When the CoAl(111) surface [Pm-3m] (16.3 Å slab, relaxed in the 1×1 cell, cut between atomic planes 0.81 Å apart, with Al outermost on one side and Co on the other, on the side cut with Co outermost, for the Co atom 1.45 Å below the outermost atom) is calculated with r²SCAN (remark: r2SCAN probably overstates the clean faces' magnetism), the vertical shift from the bulk lattice site (positive towards the vacuum) is 0.07 Å, the magnitude of the lateral shift from the unrelaxed bulk position is 0.00 Å, the Bader charge is -1.58 e, the closest Co-Al contact is 2.429 Å and the on-site magnetic moment m is 0.64 Bohr magnetons.
When the O impurity at the Mo(110)/bcc-Ta(110) coincidence-site-lattice interface (one solute atom per 0.63 nm², matched at 9:8 surface cells, rotated by 19.5°, Ta strained by 1.1% and 1.1%) is calculated with RPBE (remark: not checked against measurements; an idealized interface, with no sites tried inside the Ta; an atom of the conductor has entered the other material), the minimum segregation energy over all sites, relative to an interstitial site in bulk Mo (negative if bound) is -2.30 eV.